First-principles data

## Pb4S2SeTe (P4mm, No. 99), +4.5% uniaxial strain along [100], other dimensions held
HSE results
calculated band gap: 0.53 eV

## B2 NiMn (Pm-3m), +1.5% uniaxial strain along [111]
r2SCAN-L results
magnetic moment: 2.26 μB/atom